Simulation summary

Pb3CdS4(100) (space group Imm2), 8.1 Å thin film
functional: SG4
remark: doubtful: it includes the strain energy of another functional's geometry
surface energy: 0.29 J/m²

In5Al3As2Sb6 (space group Pm), Se substituting for Sb (site 1 of 6), 1 in 12
functional: HSE
remark: doubtful
energy of substitution: 0.05 eV

MnFeNi5Ga (space group Amm2)
functional: PET-OMat-S (machine-learned potential)
polycrystalline shear wave velocity: 2.764 km/s
Debye temperature (elastic): 404.4 K

RuAl2 (space group I4/mmm), Ge substituting for Al, 1 in 32
functional: HSE
energy of substitution: 1.40 eV

GeC (space group P2/m), neutral C vacancy (site 2 of 2), 32-atom supercell, Ge-rich conditions
functional: rVV10
formation energy E_f: 2.89 eV

TiNbAlC (space group P-3m1)
functional: r²SCAN
mean density of states in a window of roughly ±0.4 eV centred on EF: 0.326 states/eV per atom

ordered InTe0.25Se0.375S0.375, neutral In-on-Se antisite (site 2 of 3) in a sheet, 32 atoms per supercell, pure elements as reference
functional: r²SCAN
formation energy E_f: 2.78 eV

Nb4AlC3 (space group P6_3/mmc), O substitutional on C (site 1 of 2), 16.7% O doping
functional: vdW-DF-cx
mean density of states in a window of roughly ±0.4 eV centred on EF: 0.393 states/eV per atom

Ca3Zn2Si4 (space group C2/m), (010) surface, 4.1 Å film
functional: r²SCAN
mean density of states in a window of roughly ±0.2 eV centred on EF: 0.626 states/eV per atom

ordered In0.25Al0.75Sb0.25As0.75 (space group P1)
functional: GGA-PBEsol
harmonic mean of the directional hole effective masses: 0.163 mₑ
mixing enthalpy with respect to Cm InAl3Sb4 and Cm InAl3As4: 19.43 meV atom⁻¹

MgCd2S2Se(100) (space group Imm2), 8.3 Å thin film
functional: HSE
ionization energy: 6.71 eV

Nb2Sn (space group I4/mmm)
functional: r2SCAN+SOC
mean density of states in a window of roughly ±0.2 eV centred on EF: 0.437 states/eV per atom
avg. Fermi velocity vF: 4.664 10⁵ m/s

V5Ru6Zn (space group Cmmm), (010) surface, 18.9 Å film
functional: HSE
calculated energy band gap: 0.00 eV

CaPtAl (space group P-62m)
functional: vdW-DF-C09
mean density of states in a window of roughly ±0.2 eV centred on EF: 0.468 states/eV per atom

Sc2Hf2Zr (space group R-3m)
functional: r²SCAN
V/N: 23.4 A^3/atom

Heusler ZrCu2In
functional: MACE-MPA-0 (machine-learned potential)
formation energy per atom: -0.24 eV per atom